Computed values

MgZn3Se4 [I-42m] | Boltzmann equation in r2SCAN | mean lattice thermal conductivity at 300 K by the Boltzmann equation in r2SCAN 12.90 W/(m K) | lattice thermal conductivity in its worst direction at 300 K by the Boltzmann equation in r2SCAN 12.84 W/(m K) | ratio of the best direction's lattice thermal conductivity to the worst's at 300 K by the Boltzmann equation in r2SCAN 1.01 | mean width of the phonons, as a share of their frequency, at 300 K by the Boltzmann equation in r2SCAN 0.85 % | share of the lattice thermal conductivity that is tunnelling between modes at 300 K by the Boltzmann equation in r2SCAN 1.03 %
Ga$_{5}$As$_{3}$S$_{3}$ [Cm, No. 8], temperature: 300, grain: 20 | Boltzmann equation in r2SCAN+rVV10 | mean lattice thermal conductivity at 300 K by the Boltzmann equation in r2SCAN 13.01 W/(m K) | lattice thermal conductivity in its worst direction at 300 K by the Boltzmann equation in r2SCAN 11.42 W/(m K) | ratio of the best direction's lattice thermal conductivity to the worst's at 300 K by the Boltzmann equation in r2SCAN 1.23 | mean width of the phonons, as a share of their frequency, at 300 K by the Boltzmann equation in r2SCAN 0.69 % | share of the lattice thermal conductivity that is tunnelling between modes at 300 K by the Boltzmann equation in r2SCAN 0.73 % | mean lattice thermal conductivity in r2SCAN with dispersion forces at 300 K in grains of 20 nm 2.47 W/(m K)
Mg$_{2}$Zn$_{3}$Se$_{5}$ [C2, No. 5], temperature: 300, grain: 20 | Boltzmann equation in r2SCAN | mean lattice thermal conductivity at 300 K by the Boltzmann equation in r2SCAN 12.22 W/(m K) | lattice thermal conductivity in its worst direction at 300 K by the Boltzmann equation in r2SCAN 11.37 W/(m K) | ratio of the best direction's lattice thermal conductivity to the worst's at 300 K by the Boltzmann equation in r2SCAN 1.19 | mean width of the phonons, as a share of their frequency, at 300 K by the Boltzmann equation in r2SCAN 0.83 % | share of the lattice thermal conductivity that is tunnelling between modes at 300 K by the Boltzmann equation in r2SCAN 0.96 % | mean lattice thermal conductivity in r2SCAN at 300 K in grains of 20 nm 2.57 W/(m K)
Cd$_{3}$BeTe$_{4}$ [I-42m, No. 121], temperature: 300, grain: 20 | Boltzmann equation in r2SCAN+rVV10 | mean lattice thermal conductivity at 300 K by the Boltzmann equation in r2SCAN 4.07 W/(m K) | lattice thermal conductivity in its worst direction at 300 K by the Boltzmann equation in r2SCAN 3.51 W/(m K) | ratio of the best direction's lattice thermal conductivity to the worst's at 300 K by the Boltzmann equation in r2SCAN 1.24 | mean width of the phonons, as a share of their frequency, at 300 K by the Boltzmann equation in r2SCAN 1.18 % | share of the lattice thermal conductivity that is tunnelling between modes at 300 K by the Boltzmann equation in r2SCAN 1.95 % | mean lattice thermal conductivity in r2SCAN with dispersion forces at 300 K in grains of 20 nm 1.14 W/(m K)